Crystal	Symmetry	Functional	Bulk modulus [GPa]
tetragonal Bi2P3N7	#113	r²SCAN	139
monoclinic Na2AgCu3O6	#12	r2SCAN+U	67